Simulation summary

compound; symmetry; case; theory; I vibrational energy ħω (lowest of three modes, frozen host lattice) [meV]; I vibrational energy ħω (middle of three modes, frozen host lattice) [meV]; vibrational quantum hν of I in a rigid host (stiffest of three modes) [meV]
RhAl; Pm-3m; I bound to the Rh vacancy, iodine with 8 Al and 6 Rh in its coordination shell; DFT (r2SCAN); 17; 17; 17